cubic BN, Si–H complex (Si_B–Hᵢ), charge 0, atom: B with 4 N at 1.57 to 1.60 Å, 1.6 Å from the defect by r2SCAN → QTAIM atomic charge of B in the ground state 2.19 e, shift in the QTAIM atomic charge of B from its value in the defect-free crystal 0.00 e